rev-vdW-DF2 run on monoclinic SnPt₂O₆ [C2/m, No. 12], shear strain of +1.5% between the [001] and [010] directions (remark: doubtful) finished: hole effective mass m_h* harmonically averaged over directions = 2.170 m_e
GLLB-SC run on N [P63/mmc], -1% biaxial strain in the (0001) plane (remark: doubtful) finished: hole effective mass m_h* harmonically averaged over directions = 4.279 m_e